First-principles data

We ran r2SCAN on Cr6AlSi (#200) and found that its electronic density of states at the Fermi level N(EF) is 0.44 per eV per atom. We ran r2SCAN on V2Fe3Al3 (#71) and found that its electronic density of states at the Fermi level N(EF) is 0.50 per eV per atom.